r²SCAN+rVV10 gives an orthorhombic Co₂Si (100)/cubic Cs₂SnCl₆ (100) junction a smallest cross-interface atomic separation of 2.38 Å and an interface dipole of 1.16 eV.

r²SCAN+rVV10 gives I4/mcm Fe2B(101) on I4/mmm Rb2HgO2(001) a smallest cross-interface atomic separation of 1.70 Å and an interface dipole of 2.44 eV.

r²SCAN+rVV10 predicts that P63/mmc Ti2AlN(0001) on Pn-3m Cu2O(111) has a smallest cross-interface atomic separation of 1.96 Å and an interface dipole of 0.43 eV.

r²SCAN+rVV10 gives a MAX-phase Zr₂InN (0001)/trigonal Te (101̄0) junction a smallest cross-interface atomic separation of 2.80 Å and an interface dipole of 0.05 eV.

r²SCAN+rVV10 predicts that a rhombohedral LiPb (011̄2)/wurtz-stannite AgCd₂GaS₄ (100) junction has a smallest cross-interface atomic separation of 2.39 Å and an interface dipole of -0.80 eV.

r²SCAN+rVV10 predicts that a η′-Cu₆Sn₅ (100)/cubic Ge (110) junction has a smallest cross-interface atomic separation of 2.38 Å and an interface dipole of 0.02 eV.

r²SCAN+rVV10 predicts that a cubic ScAs (100)/β-BaCu₄S₃ (010) junction has a smallest cross-interface atomic separation of 2.40 Å and an interface dipole of 1.86 eV.

r²SCAN+rVV10 gives Pm-3m HfIr3(110) on I-4 ZnIn2Se4(100) a smallest cross-interface atomic separation of 2.45 Å and an interface dipole of -0.37 eV.